## Rh(hfac)(CO)2* → Rh(hfac)(CO)* + CO* step on a rhodium(111) surface precovered with 11.4 aluminum atoms per nm², 1.57 nm² cell, hfac: hexafluoroacetylacetonate
harmonic transition-state theory on optB88-vdW//rev-vdW-DF2 results
remark: the same calculation in rev-vdW-DF2 missed its lab check on clean surfaces' barriers; the surface itself rearranges; it may split as it lands; the layer has a lower arrangement that the search missed; the search may have missed a lower arrangement of the layer; may be too fast, as any rise to the separated fragments isn't counted
log10 k_fwd (s⁻¹) at 200 °C: 6.5
log10 k_fwd (s⁻¹) at 300 °C: 7.5
log10 k_fwd (s⁻¹) at 400 °C: 8.3